{"formula": "orthorhombic NaLi2AsO4", "sg": "No. 31", "xc": "DFT (r2SCAN)", "density [g/cm³]": 3.21, "energy above competing phases [meV/atom]": -9, "cohesive energy [eV/atom]": 4.33}
{"formula": "Na15Ba12MoAs16", "sg": "Cm", "xc": "r2SCAN+rVV10", "density [g/cm³]": 4.47, "energy above competing phases [meV/atom]": 46, "cohesive energy [eV/atom]": 3.17, "states at Fermi level [per eV per atom]": 0.09}
{"formula": "monoclinic Co3Pd7", "sg": "No. 12", "xc": "DFT (r2SCAN)", "density [g/cm³]": 10.87, "energy above competing phases [meV/atom]": 32, "cohesive energy [eV/atom]": 4.28, "states at Fermi level [per eV per atom]": 0.66}
{"formula": "AgSi15B8P8", "sg": "C2", "xc": "DFT (r2SCAN)", "density [g/cm³]": 2.91, "energy above competing phases [meV/atom]": 127, "cohesive energy [eV/atom]": 4.78, "states at Fermi level [per eV per atom]": 0.09}
{"formula": "A15 Nb3Au", "xc": "DFT (r2SCAN)", "density [g/cm³]": 11.12, "energy above competing phases [meV/atom]": 5, "cohesive energy [eV/atom]": 5.81, "states at Fermi level [per eV per atom]": 1.39}
{"formula": "cubic Ba4ZrAs4", "sg": "No. 218", "xc": "r2SCAN+rVV10", "density [g/cm³]": 4.93, "energy above competing phases [meV/atom]": -16, "cohesive energy [eV/atom]": 4.39}
{"formula": "triclinic Ag16Ge7RuO24", "sg": "No. 1", "xc": "DFT (r2SCAN)", "density [g/cm³]": 6.56, "energy above competing phases [meV/atom]": 60, "cohesive energy [eV/atom]": 3.97, "states at Fermi level [per eV per atom]": 0.08}
{"formula": "trigonal Cu2GaAlO4", "sg": "No. 164", "xc": "DFT (r2SCAN)", "density [g/cm³]": 5.74, "energy above competing phases [meV/atom]": 11, "cohesive energy [eV/atom]": 5.07}
{"formula": "tetragonal VNi15Sn4", "sg": "No. 123", "xc": "DFT (r2SCAN)", "density [g/cm³]": 9.57, "energy above competing phases [meV/atom]": 4, "cohesive energy [eV/atom]": 4.52, "states at Fermi level [per eV per atom]": 0.24}
{"formula": "cubic PdAsTe", "sg": "No. 198", "xc": "DFT (r2SCAN)", "density [g/cm³]": 7.94, "energy above competing phases [meV/atom]": 33, "cohesive energy [eV/atom]": 3.39, "states at Fermi level [per eV per atom]": 0.50}
{"formula": "orthorhombic BaAg2Zn3", "sg": "No. 63", "xc": "DFT (r2SCAN)", "density [g/cm³]": 7.08, "energy above competing phases [meV/atom]": 34, "cohesive energy [eV/atom]": 2.23, "states at Fermi level [per eV per atom]": 0.46}
{"formula": "orthorhombic perovskite LaMnO3", "xc": "DFT (r2SCAN)", "density [g/cm³]": 6.68, "energy above competing phases [meV/atom]": -31, "cohesive energy [eV/atom]": 6.15, "states at Fermi level [per eV per atom]": 0.09, "experimental value": "density 6.84 g/cm³, cohesive energy 6.084 eV per atom (perovskite)"}